First-principles data

| compound | space group | system | functional | remark | result |
|---|---|---|---|---|---|
| RhPtO4 | Cmmm | - | DFT (PBE) | - | volume 10.9 Å³/atom |
| CGaSc3 | Pm-3m, #221 | - | DFT-LDA | - | density of states within about 0.4 eV of the Fermi level 0.354 states/eV per atom |
| AlGaIn2O6 | R3, #146 | neutral H interstitial, 40-atom supercell | PBE+D3 | - | calculated widest gap near the Fermi level 2.046 eV; calculated gap between filled and empty levels 0.000 eV |
| delafossite AgInO2 | R-3m | neutral F interstitial, 28-atom cell | PW91 | doubtful: the moment doesn't fit the electron count, so bands are partly filled on this k-mesh | net spin moment of the cell 0.890 μB; largest spin moment on one atom 0.112 μB |
| BiSbSe2Te | R3m, #160 | two-dimensional crystal, 2 ML | PBE+D3(BJ) | - | ionization energy 5.30 eV |
| Cd2S3Zn | C2, #5 | (100) slab, slab thickness = 12.0 Å | DFT (PBEsol) | - | calculated band gap 1.68 eV |
| gamma-AlH3 | - | (010) slab, slab thickness = 11.1 Å | r2SCAN meta-GGA | - | ionization energy 6.55 eV |
| Ge4SSeTe2 | Pm, #6 | - | r2SCAN meta-GGA | - | calculated smallest direct gap 0.782 eV |
| SrInAl2As | P3m1 | P substituting for As, 1 in 6 | rev-vdW-DF2 | - | density of states within about 0.4 eV of the Fermi level 0.386 states/eV per atom |
| CuFeI4 | P2/m, #10 | - | rev-vdW-DF2 | - | density of states within about 0.2 eV of the Fermi level 1.024 states/eV per atom; spin polarisation near the Fermi level -29.57 %; largest spin moment on one atom 3.413 μB |
| Ga2SSe | P6_3mc, #186 | two-dimensional crystal, 2 ML | PBE+D3(BJ) | - | cleavage energy 0.30 J/m2 |
| In2Al2AsSb3 | R3m | Pb substituting for In (site 1 of 2), 1 in 8 | DFT-LDA | - | substitution energy 1.04 eV |